Simulation summary

## Lu2TiSiO7 (Cm, #8), sulfur-for-oxygen substitution (SO) (site 3 of 5), 1 in 21
DFT-r2SCAN results
energy of substitution: 3.8 eV

## Co-Ni-Au-Sn compound CoNiAu2Sn8 (I4/mmm, #139)
DFT (LDA) results
mean density of states in a window of roughly ±0.4 eV centred on EF: 0.457 states/eV per atom

## gadolinium sesquitelluride (Pnma, #62), (001) slab, 11.6 Å film
HISS results
remark: doubtful: it includes the strain energy of another functional's geometry
γ_surf: 0.7 J/m^2

## Nb-Pt-Pd compound NbPtPd4 (Cmmm, #65)
DFT-PBEsol results
mean density of states in a window of roughly ±0.2 eV centred on EF: 0.708 states/eV per atom
Voigt–Reuss–Hill shear modulus: 90.57 GPa
Hill-averaged Young's modulus: 239.3 GPa
polycrystalline Poisson's ratio ν (Hill average): 0.321
speed of sound (longitudinal, polycrystalline): 5.100 km s⁻¹
polycrystalline transverse sound velocity: 2.619 km s⁻¹

## LaCuO3 (R-3c)
r2SCAN+SOC results
mean density of states in a window of roughly ±0.4 eV centred on EF: 0.243 states/eV per atom

## InGaP2 (Cm)
DFT-HSE06 results
shortest interatomic contact: 2.362 angstrom

## strontium yttrium telluride SrY2Te4 (Cmcm, #63)
DFT-r2SCAN results
direction-averaged hole mass mh (harmonic mean): 0.436 mₑ

## Zr-Ni-Sn compound Zr2Ni2Sn (P4_2/mnm, #136), (100) slab, 14.0 Å film
DFT-r2SCAN results
work function Φ: 3.6 eV

## Ba-Au-Al-Sn compound BaAu2AlSn (P4/nmm, #129)
vdW-DF results
mean density of states in a window of roughly ±0.4 eV centred on EF: 0.474 states/eV per atom

## strontium calcium zinc arsenide SrCaZnAs2 (Cmc2_1, #36), (110) slab, 8.2 Å film
DFT-r2SCAN results
γ_surf: 1.0 J/m^2

## WAlO4 (C2/m), Zr substituting for Al, 1 in 6
DFT-PBEsol results
remark: doubtful: the cell's symmetry or starting geometry may have kept it from a lower structure
energy of substitution: 1.0 eV

## nickel silicide Ni5Si (Pmmn, #59)
MACE-MPA-0 (machine-learned potential) results
Voigt–Reuss–Hill shear modulus: 72.01 GPa
Hill-averaged Young's modulus: 193.4 GPa
polycrystalline Poisson's ratio ν (Hill average): 0.343
speed of sound (longitudinal, polycrystalline): 6.047 km s⁻¹
polycrystalline transverse sound velocity: 2.955 km s⁻¹
elastic-constant Debye temperature TD: 447.2 K

## titanium indium sulfide Ti3InS6 (R-3, #148), (11-20) slab, 11.6 Å film
r2SCAN+D3(BJ)-ATM results
γ_surf: 0.5 J/m^2

## magnesium scandium selenide MgSc2Se (R-3m, #166)
PET-OMat-S (machine-learned potential) results
average volume per atom: 23 Å^3/atom

## Sc-Hf-Sn compound ScHfSn (P4/nmm, #129), (100) slab, 10.5 Å film
rev-vdW-DF2 results
mean density of states in a window of roughly ±0.2 eV centred on EF: 1.109 states/eV per atom

## Hf-Zr-In compound HfZr5In4 (P4/mmm, #123), (110) slab, 6.6 Å film
r2SCAN+SOC results
remark: doubtful: it includes the strain energy of another functional's geometry
γ_surf: 1.5 J/m^2